DFT results

Calculations on a neutral Pd-on-Ni antisite (site 2 of 2) in PdNi3B2 (Fmm2) (36-atom cell, from the pure elements) with HSE (remark: doubtful: it includes the strain energy of another functional's geometry) yield a defect formation energy of 0.36 eV.

Calculations on Sr3RuO5 (Immm) with r²SCAN yield a calculated energy band gap of 0.00 eV.

With HSE, we obtain for a slab model of the (110) surface of CaYPt2 (film thickness ~10 Å, plane indexed on the ordered lattice) a N(E) within ~0.2 eV of E_F of 0.395 states/eV per atom.

With HSE, we obtain for the Re_Co defect in Mn2CoAl (F-43m) (sublattice concentration 1/8) (remark: doubtful: the moment doesn't fit the electron count, so bands are partly filled on this k-mesh) a calculated highest occupied to lowest unoccupied eigenvalue gap of 0.000 eV, a net spin magnetization integrated over the cell of 62.75 μ_B and a largest atomic spin magnetic moment of 3.777 μ_B.

With mBEEF, we obtain for the Se_Pt[0] defect in a sheet of MnPt2Se6 (27-atom host supercell) an electron affinity of 5.02 eV.

Calculations on NbW4 (100) (C2/m) (thickness t = 6.5 Å) with r²SCAN yield an average nearest-neighbor distance of 2.648 Å, a vertical distance between the film's topmost and bottommost nuclei of 4.928 Å and a smallest interatomic separation of 2.624 Å.

With WC, we obtain for Ga2GeTe (110) (I-42d) (thickness t = 8.4 Å) a calculated energy band gap of 0.67 eV.

With HSE, we obtain for the (11-20) surface of KTiS2 (R3m) (5.3 Å film) (remark: doubtful: it includes the strain energy of another functional's geometry) a surface energy of 0.21 J m-2.

Calculations on NaBTiO4 (100) (I-4) (thickness t = 7.4 Å) with HISS yield a calculated energy band gap of 2.99 eV.

Calculations on a sheet of IrNi3Se8 with r²SCAN yield a N(E) within ~0.4 eV of E_F of 0.459 states/eV per atom.

With r2SCAN+rVV10, we obtain for α-TeO2 (P41212) a calculated largest eigenvalue gap in the neighborhood of the Fermi level of 3.439 eV and a calculated highest occupied to lowest unoccupied eigenvalue gap of 3.439 eV. Experimentally, it has an optical gap of 3.75 eV (α).

Calculations on Pd5Au4Ag2 (100) (P-1) (thickness t = 9.5 Å) with LDA (remark: doubtful: it includes the strain energy of another functional's geometry) yield a surface energy of 2.12 J m-2.

With r²SCAN, we obtain for the Be_Si defect (site 1 of 2) in SiO2 (P-1) (sublattice concentration 1/12) a calculated largest eigenvalue gap in the neighborhood of the Fermi level of 5.184 eV and a calculated highest occupied to lowest unoccupied eigenvalue gap of 0.941 eV. In experiments on undoped SiO2 (phase not stated), the band gap is 9.0 eV (300 K).

Calculations on D019 Co3Pt (0001) (thickness t = 6.1 Å) with r2SCAN+rVV10 yield a largest atomic spin magnetic moment of 2.076 μ_B.

With r²SCAN, we obtain for W2Ir3Co3 (P-6m2) (remark: doubtful: it includes the strain energy of another functional's geometry) an enthalpy of formation of -0.15 eV per atom.

With HSE, we obtain for the S_i[0] defect in Tl2PbHfS4 (C2/c) (32-atom supercell, referenced to the pure elements) (remark: doubtful: it includes the strain energy of another functional's geometry) a defect formation energy of 1.25 eV.

With r²SCAN, we obtain for a sheet of Tl2HfSe3 (P21/m) (1 layer) an electron affinity of 3.13 eV.

Calculations on ordered Sr0.5Ca0.5Ag3 (Pmm2) with MS1 (remark: doubtful: it includes the strain energy of another functional's geometry) yield an enthalpy of formation of -0.20 eV per atom.

Calculations on a neutral In vacancy (site 2 of 3) in Sc3In3Ga2N8 (Cm) (48-atom cell) with r²SCAN yield a mean outward relaxation of the nearest neighbours around the defect of 0.112 Å and a displacement d_max of the most displaced host atom of 0.321 Å.

Calculations on Nb14FePt (P4/mmm) with GGA-PBEsol yield a N(E) within ~0.4 eV of E_F of 0.860 states/eV per atom.

With r²SCAN, we obtain for a neutral C interstitial in VWRh6 (P-6m2) (24-atom cell, from the pure elements) a defect formation energy of 1.72 eV.

Calculations on the Cd_Zn defect in Mg2ZnO3 (P4/mmm) (sublattice concentration 1/8) with HSE yield a calculated largest eigenvalue gap in the neighborhood of the Fermi level of 3.420 eV and a calculated highest occupied to lowest unoccupied eigenvalue gap of 3.420 eV.

Calculations on Hg2CuTi-type Mn2CoGa (110) (thickness t = 4.0 Å) with GGA-PBEsol yield a vacuum work function of 4.31 eV.

Calculations on Co substituting for Ni in NiBiTe (Pmn21) (1 in 8) with optB86b-vdW yield a N(E) within ~0.4 eV of E_F of 0.553 states/eV per atom.